First-principles data

Q: What does DFT-HSE06 give for BiGeTe3 [P-31m]?
A: The calculated band gap is 0.75 eV.

Q: What does DFT-r2SCAN give for Cs2CeI4Cl2 [I4/mmm]?
A: The heat of formation is -1.84 eV/atom.